Simulation summary

N12 gives the neutral point defect Vac_Ni (site 5 of 5) in VNi14Ga [#123] (32-atom supercell) a mean density of states in a window of roughly ±0.4 eV centred on EF of 1.489 states/eV per atom, a spin polarization around the Fermi energy of -26.42 %, a net spin magnetisation per cell of 7.15 μB and a maximum site-projected spin moment of 0.543 μB.
PBEsol gives ZrNbCAs [#164] (remark: without LO-TO splitting) a maximum zone-center phonon frequency (no LO-TO splitting) of 596 cm⁻¹.
HSE06 gives Cu3AgCd2I8 [#5] an electron band mass of 0.27 mₑ.
r2SCAN-L gives the point defect Au_Rh in NbRhAs2 [#62] (1 out of 8) a mean density of states in a window of roughly ±0.4 eV centred on EF of 0.410 states/eV per atom.